Simulation summary

PtSSe/HfS2 heterobilayer (PtSSe on top, ordered S-Pt-Se from the bottom) under interlayer sliding from AbC AcB to AbC BaC stacking, stacking listed bottom to top, anions in uppercase, layers strained to a common in-plane lattice constant by DFT (LDA) (remark: not checked against measurements) -> τ_max for interlayer sliding out of AbC AcB stacking 422 MPa
a bilayer of GaSe-type GaInS2 (S-Ga-In-S from the bottom) on GaSe sliding from AbbA BccB to AbbA CaaC stacking, sites lettered from the bottom, anions in capitals, strained to a common lattice by r²SCAN+rVV10 (remark: not checked against measurements; the shear stress is rough) -> peak interlayer shear stress (out of AbbA BccB stacking) 299 MPa
bilayer of GaSe-type Ga2SSe (S-Ga-Ga-Se from the bottom) on PtSe2 sliding from AbC AccA to AbC BaaB stacking, stacking listed bottom to top, anions in uppercase, layers strained to a common in-plane lattice constant by DFT (LDA) (remark: not checked against measurements) -> peak interlayer shear stress (out of AbC BaaB stacking) 457 MPa
bilayer of BiTeI (Te-Bi-I from the bottom) sliding from AbC AcB to AbC BaC stacking, site letters run upward through the stack, cations lowercase and anions uppercase by DFT (LDA) (remark: not checked against measurements) -> τ_max for interlayer sliding out of AbC BaC stacking 362 MPa